First-principles data

Na4Cd4As3P [P-43m] was studied in LC-ωPBE (remark: doubtful: it includes the strain energy of another functional's geometry), where its ΔE_mix vs. F-43m NaCdAs and F-43m NaCdP equals 2.287 meV/atom.